LaBiTe2F2 [#156], (2,2) superlattice by DFT (r2SCAN) -> formation energy from the elements -2.00 eV/atom
Sn2Pb2S2SeTe [#6], (4,4) superlattice by DFT (PBEsol) -> cell volume per atom 28.0 A^3/atom
matlockite-type BaFI by DFT (PBE) (remark: doubtful) -> c lattice constant 8.479 Å; vs expt.: c = 7.977 Å (PbFCl type)
W3Re [#131] by DFT (PBE) -> cell volume per atom 16.0 A^3/atom
TaNbCS [#44] by AM05 -> electronic density of states near the Fermi level (within about 0.4 eV) 0.208 states/eV per atom
Pd2SiGe [#14], (2,2) superlattice by DFT (r2SCAN) -> average distance between Ge and its 8 nearest neighbours 2.670 Å, average distance between Si and its 8 nearest neighbours 2.582 Å
Cs2PtC2 [#164] by DFT (r2SCAN) -> formation energy from the elements -0.23 eV/atom
B2 MgLi [Pm-3m] by SevenNet-l3i5 (machine-learned potential) -> cell volume per atom 20.2 A^3/atom
MgSiS3, 2D form by PET-OMat-S (machine-learned potential) (remark: doubtful: it includes the strain energy of another functional's geometry) -> formation energy from the elements -0.56 eV/atom
Mg6SSe5 [#8] by PET-MAD-S 1.6 (machine-learned potential) -> cell volume per atom 25.7 A^3/atom
2H-copper scandium oxide by LAK -> computed bandgap energy 2.69 eV; vs expt.: CuScO2 (phase not stated): optical gap 3.3 eV
Bi2S3 (bismuth sulfide), 2D form by PBE+D3(BJ) -> computed bandgap energy 1.15 eV
PtS2 (platinum disulfide), 2D form, bilayer, 180° twist, S above subsurface S by r2SCAN+D3(BJ)+SOC -> computed bandgap energy 1.37 eV
CaBrCl (calcium bromide chloride) [#18], (2,2) superlattice by DFT (r2SCAN) -> average distance between Br and its 3 nearest neighbours 2.880 Å
BiSbSe2Te, 2D form, bilayer, one layer rotated by 180°, Se directly above Te by PBEsol+D3 -> electron affinity χ 4.78 eV
cubic lanthanum gallate by GW (G₀W₀@PBE) -> computed bandgap energy 4.57 eV; vs expt.: LaGaO3 (orthorhombic perovskite, Pnma): band gap 4.4 eV
HfSn3Se4S4 [R3m], 1 + 1 superlattice by MACE-MPA-0 (machine-learned potential) -> bulk modulus B0 32 GPa
Bi2Te3 (bismuth telluride), 2D form, bilayer, 0° twist, Te atop Te by HSE06@PBE -> electron affinity χ 4.10 eV
AlCdC2Ni6 [#123], (1,1) superlattice by optB88-vdW -> electronic density of states near the Fermi level (within about 0.4 eV) 0.532 states/eV per atom
ZrNbCN [#99], (4,4) superlattice by PET-OMAD-S (machine-learned potential) -> formation energy from the elements -1.19 eV/atom
WMoS2Te2 [P3m1] by PET-MAD-S 1.6+D3(BJ) (machine-learned potential) -> cell volume per atom 21.1 A^3/atom
hexagonal FeNiGe by optB86b-vdW -> formation energy from the elements -0.16 eV/atom
In2GaSe4, 2D form, bilayer, 180° twist, Se on top of Se by PBE+D3(BJ) -> cell length a 4.075 Å, average nearest-neighbour interatomic distance 2.581 Å, thickness excluding van der Waals radii 24.39 Å, center-to-center interlayer distance 14.07 Å
Cr2RhCo [Fm-3m] by PET-OMat-S (machine-learned potential) -> Hill-averaged shear modulus GH 87.35 GPa, Young's modulus E in the Hill approximation 232.2 GPa, elastic constant C11 296.0 GPa, elastic constant C12 192.3 GPa, elastic constant C44 123.9 GPa, maximum zone-centre vibrational frequency of the computational cell 238.1 cm^-1